Simulation summary

* triclinic As3 Cl2 Li1 O4 (P1): r²SCAN+rVV10 formation energy from the elements -1.38 eV/atom
* rhombohedral Ba1 S3 Tl4 (R-3m): r²SCAN+rVV10 formation energy from the elements -0.91 eV/atom
* tetragonal Ac2 Ba1 O5 Pd1 (P4/mbm): r2SCAN formation energy from the elements -2.83 eV/atom
* tetragonal Cd1 Cs2 O2 (I4/mmm): r²SCAN+rVV10 formation energy from the elements -1.24 eV/atom
* trigonal In1 O6 Sb1 Sn1 (P312): HSE06 formation energy from the elements -1.46 eV/atom
* Hf2S (P63/mmc): r2SCAN formation energy from the elements -1.17 eV/atom
* orthorhombic Co1 Ge1 Hf1 (Pnma): r2SCAN formation energy from the elements -0.63 eV/atom
* orthorhombic In1 La3 O6 (Cmc2_1): r2SCAN formation energy from the elements -3.21 eV/atom
* orthorhombic Ni1 O2 (Pnnm): r²SCAN+rVV10 formation energy from the elements -0.86 eV/atom
* hexagonal Ca3 Cd3 Ir1 Pt2 (P-62m): r2SCAN formation energy from the elements -0.63 eV/atom
* trigonal Pd5 Se6 Tl2 (P-3m1): PBEsol formation energy from the elements -0.36 eV/atom
* rhombohedral H1 Na3 S1 (R-3c): rev-vdW-DF2 formation energy from the elements -0.74 eV/atom
* triclinic Ge3 Hg3 O17 Si5 (P1): r2SCAN formation energy from the elements -2.20 eV/atom
* orthorhombic ordered K0.6Na0.4I (Immm): r²SCAN+rVV10 formation energy from the elements -1.59 eV/atom
* rhombohedral Rb14 S1 (R-3): r2SCAN formation energy from the elements -0.22 eV/atom
* Ti3CdN (Pm-3m): r2SCAN formation energy from the elements -0.90 eV/atom
* hexagonal In1 La1 Mg1 (P-62m): r2SCAN formation energy from the elements -0.54 eV/atom
* orthorhombic Al1 B4 Mg2 (Immm): r2SCAN formation energy from the elements -0.01 eV/atom
* rhombohedral Cl3 Ge1 Rb1 (R3m): r2SCAN formation energy from the elements -1.48 eV/atom
* orthorhombic Cl4 Mg5 Na4 Se5 (Pmmn): r2SCAN formation energy from the elements -1.73 eV/atom
* orthorhombic Li1 N1 O1 Si1 (Pca2_1): r²SCAN+rVV10 formation energy from the elements -2.08 eV/atom
* orthorhombic Ag1 Si3 Th2 (Imm2): r2SCAN formation energy from the elements -0.60 eV/atom
* tetragonal Al1 V2 (I4/mmm): r2SCAN formation energy from the elements -0.23 eV/atom
* cubic Fe1 S4 Ti2 (Fd-3m): r2SCAN formation energy from the elements -1.29 eV/atom
* monoclinic K1 S2 Sb1 (C2/c): r2SCAN formation energy from the elements -0.87 eV/atom
* orthorhombic Au1 K1 Po1 (Pmma): PBEsol formation energy from the elements -0.44 eV/atom
* Pt2ZrSe6 (P-3m1): r²SCAN+rVV10 formation energy from the elements -0.81 eV/atom
* hexagonal Bi2 P3 Pd9 Sr1 (P6_3/mmc): r2SCAN formation energy from the elements -0.54 eV/atom
* tetragonal Li3 Nb1 Pd2 (P4/mmm): r2SCAN formation energy from the elements -0.25 eV/atom
* Dy2MgSi2 (P4/mbm): r2SCAN formation energy from the elements -0.79 eV/atom
* rhombohedral ordered Hg0.5Zn0.5Te (R3m): r²SCAN+rVV10 formation energy from the elements -0.33 eV/atom
* hexagonal Au1 P1 Sr1 (P6_3/mmc): r2SCAN formation energy from the elements -1.05 eV/atom